Calculations on tetragonal NiTaF$_6$ [P4/mmm, no. 123] (P4/mmm configuration, 67% heteroatomic pairs) with DFT (r2SCAN) yield a mean density of states in a window of roughly ±0.4 eV centred on E$_F$ of 0.338 states/eV per atom, a spin polarization near the Fermi level of -2.14 % and a maximum local spin moment of 1.759 μ_B. Calculations on trigonal Co$_7$Ni$_2$Cu [P3m1, no. 156] with EAM (force field) yield a C$_{44}$ of 59.35 GPa, a Poisson's ratio from the Hill-averaged bulk and shear moduli of 0.329, a polycrystalline P-wave velocity of 5.469 km s⁻¹, a transverse sound velocity v$_t$ of the polycrystalline aggregate of 2.764 km s⁻¹ and a Debye temperature from elastic constants of 412.9 K. With DFT (PBEsol), we obtain for P3-NaVS$_2$ (uniaxially strained by +2% along [11$\bar{2}$0]) (remark: not the ground state) a magnetic moment per atom of 0.50 μB/atom. Calculations on orthorhombic Ca$_2$RuPdZn [Imm2, no. 44] with optPBE-vdW yield a mean density of states in a window of roughly ±0.2 eV centred on E$_F$ of 0.582 states/eV per atom.